α-Si3N4, arsenic replacing silicon, at the 6c position, 4 × N at ⟨d⟩ = 1.74 Å by DD-RSH-CAM (remark: this method missed its lab check) => transition level (+/-) above Ev 4.25 eV, transition level (+/-) below Ec 3.00 eV, transition level (-/3-) above Ev 5.86 eV, transition level (-/3-) below Ec 1.40 eV
Ru(10-15) with adsorbed SiOH by optB88-vdW//rev-vdW-DF2 (remark: the same calculation in rev-vdW-DF2 missed its lab check) => ΔEf (vs. H2O(g), SiH4(g), H2(g)) -3.17 eV
amorphous In-Ga-Zn-O (In:Ga:Zn = 2:1:1), In atom (bonded to 5 O at 2.08 to 2.33 Å), undefected host, quenched structure no. 5 by r2SCAN with semicore states (remark: such values missed their lab check, which had only other elements; a learned potential made the glass; the sign means little, as η is near 1) => ¹¹⁵In quadrupolar coupling constant C_Q 155 MHz
N on O's site in amorphous Ga-Zn oxide (Ga:Zn = 1:5), charge 0, with N bonded to Zn at 1.89 Å, Zn at 1.95 Å, Zn at 1.96 Å, Zn at 2.14 Å by r2SCAN (remark: a learned potential made the glass) => net atomic charge of that N from Bader analysis -1.20 e
gas-phase reaction GeMe3(OCH2CF3) → GeMe3 + OCH2CF3 by a collision-limit estimate on CCSD(T)//PBE0-D3(BJ) (remark: not checked against measurements) => log₁₀ of the upper-bound high-pressure-limit rate coefficient in s⁻¹ at 200 °C -26.2, log₁₀ of the upper-bound high-pressure-limit rate coefficient in s⁻¹ at 300 °C -18.2, log₁₀ of the upper-bound high-pressure-limit rate coefficient in s⁻¹ at 400 °C -12.5
[WO2(C2H3O2)(OH)2(H2O)]- in aqueous media, octahedral, singlet, ligand bound by 1 carboxyl O; ligand, in any protonation state: acetate by B3LYP-D4/C-PCM with 12 explicit outer waters => average W–O bond distance for coordinated carboxy groups 2.212 Å, average tungsten–oxo bond length 1.748 Å, average W–OH bond length 1.950 Å, mean bond length ⟨W–Ow⟩ 2.326 Å, number of hydrogen bonds accepted from the solute by outer-shell water molecules 3, hydrogen-bond number NHB (donor: outer waters, acceptor: solute) 7
monoclinic HfO2 (P2_1/c), vacancy–niobium complex (v_O–Nb_Hf), at the O site with 3 Hf neighbors (average distance 2.08 Å), spin moment 0 μB in the +3 charge state and 1 μB in the +2 charge state by r2SCAN (remark: the pair isn't bound at some charges; such values missed their lab check) => PL FWHM (0 K, electron capture, initial charge +3) 0.50 eV
amorphous In-Ga-Zn-O (In:Ga:Zn = 10:1:1), O atom (bonded to 3 In and 1 Ga; 2.96 Å from the defect) at interstitial H (charge -1; as a hydroxyl; nearest metals In at 2.6 Å, Ga at 2.6 Å, Ga at 2.8 Å, In at 2.8 Å and In at 3.1 Å) by r2SCAN (remark: such values missed their lab check; a learned potential made the glass; it may ionize in a larger cell; metals trap two of the electrons, and in HSE06 such forms are almost never as stable as charge +1; includes a lasting rearrangement of the glass; the sign means little, as η is near 1) => nuclear quadrupole coupling constant C_Q of ¹⁷O -1.56 MHz, asymmetry parameter η of the electric field gradient tensor 0.90
gaseous InI by PBE0-D3(BJ) => R(In-I), central atom-ligand 2.774 Å, intrinsic atomic orbital (IAO) charge of the central In atom 0.31 e, q(In) of the central atom from Bader analysis 0.58 e
the aqueous conversion of [Mo(OH)3(H2O)3]⁺ (distorted octahedral, triplet) to [Mo(OH)3(H2O)2]⁺ (trigonal bipyramidal, triplet), balanced by liquid water by LC-ωPBE-D3(BJ)/SMD//B3LYP-D4 with no outer waters (remark: not checked against measurements) => standard Gibbs energy difference (products − reactants) at 25 °C -3.6 kJ/mol
hydroxylated monoclinic ZrO2(-111) surface with a bridging OH density of 4.5 nm⁻², reaction (O)2Zr(NMe2)2* + H2O → (O)2Zr(NMe2)(OH)* + HNMe2 (co-reactant's ligand exchange; following O-H* + Zr(NMe2)4 → O-Zr(NMe2)3* + HNMe2 and then O-H* + O-Zr(NMe2)3* → (O)2Zr(NMe2)2* + HNMe2; the grafted Zr is bonded to four O of the surface), 1.33 nm² surface cell by rev-vdW-DF2//r2SCAN+rVV10 (remark: not checked against measurements) => adsorption energy of the reactant before it reacts (negative values mean binding) -1.29 eV, ΔE_rxn from the separated reactants to the separated products 0.02 eV, overall reaction energy at the best site found, separated reactants to separated products -0.77 eV, reaction energy ΔE, separated reactants → adsorbed products (before desorption) -1.29 eV, desorption energy of the volatile product 1.31 eV
first Si-N cleavage intermediate (silicon nitride cluster model Si(NHSiH3)F2-NHSiH3, etching species HF2⁻, aqueous), 3 further explicit waters, etchant at 1 mol/L, associative path; at this point: adduct by B3LYP-D4/C-PCM => Si–N_LG distance (LG: leaving group) 1.750 Å
a single Mo adatom on two layers of pseudomorphic Cu on Rh(111) by RPBE (remark: the same calculation in r2SCAN+rVV10 missed its lab check on metal adatoms; the adatom is metastable, as it's lower once it enters or rearranges the surface; the program warned about an electronic state; functionals disagree on its spin; the added element's arrangement is assumed) => ΔE_ads from the free atom (negative = exothermic) -1.976 eV
Pb2ZrTiO6 (R3m), tungsten replacing zirconium by r2SCAN (remark: this charge state isn't settled) => nearest-neighbour W–O distance, charge state 0 1.91 Å, off-centre displacement of the W atom at charge 0 0.09 Å
F-exchanged Si(110):H (one H per top Si atom) with 7.2 H per nm² converted to F, 1.25 nm² surface cell by RPBE//r2SCAN+rVV10 (remark: r2SCAN+rVV10 missed its lab check on level shifts) => change in the vacuum level from the unmodified surface, with potentials aligned deep in the slab 1.20 eV
tetragonal ZrO2:Y,Mo (P42/nmc, 12.5% Y and 6.25% Mo relative to all cations), zero pressure, one Zr26Y4Mo2O64 SQS by PBEsol (remark: not checked against measurements; the tetragonal cell is distorted, and is tetragonal only on average) => orientationally averaged ε∞ 5.56